When the (010) face of Be₂AcSmO₅ (#5) is calculated with r2SCAN meta-GGA, the specific surface energy is 1.28 J m⁻².
When the (0001) face of GaNi₃Te₂ (#160) (without spin polarization) is calculated with r2SCAN+rVV10, the specific surface energy is 0.21 J m⁻².
We ran r2SCAN meta-GGA on the (112) face of BC₂P (#122) and found that its specific surface energy is 2.84 J m⁻².
When the (0001) face of GaScO₃ (#148) is calculated with r2SCAN meta-GGA, the specific surface energy is 1.19 J m⁻².
We ran r2SCAN meta-GGA on the (210) face of Ga₅PtCo₄ (#83) and found that its specific surface energy is 1.47 J m⁻².
We ran r2SCAN meta-GGA on the (111̄) face of TiZnDy₂O₆ (#6) and found that its specific surface energy is 0.97 J m⁻².
We ran r2SCAN meta-GGA on the (041) face of WSc₂B₆ (#55) and found that its specific surface energy is 2.51 J m⁻².
When the (110) face of Pd₈LuCa₇ (#221) is calculated with r2SCAN meta-GGA, the specific surface energy is 0.82 J m⁻².